Computed values

At the r²SCAN with HSE06 band edges level, zinc replacing gallium (Zn_Ga) in Ga3O7P (R3m) (remark: further charges may be stable) shows an emission FWHM at 300 K for electron capture in charge state 0 of 0.73 eV.